Simulation summary

compound; space group; system; theory; magnetic moment per atom [μB/atom]; lab value
CuZn2O3; Cm, no. 8; -; PBEsol; 0.05; -
MnS2; Pnnm, no. 58; -1.5% uniaxial strain along [100]; PBEsol; 0.00; -
Fe3Co3Ga2C; P4mm, no. 99; at 3 GPa; PBEsol; 0.80; -
CoFe; Cmmm, no. 65; at 2 GPa; PBEsol; 2.13; CoFe (CuZn type, Pm-3m) at ambient pressure: saturation moment per atom = 2.35 μB (0 K, ordered state)
La4Co12Ge; Im-3m, no. 229; -; PBE; 0.72; -
K2NiAlF7; Imma; -; PBE+U; 0.00; -
Ni2AlO4; Fd-3m, no. 227; -; PBE+U; 0.43; -
Fe4MgPb; P-6m2, no. 187; at 10 GPa; PBEsol; 1.46; -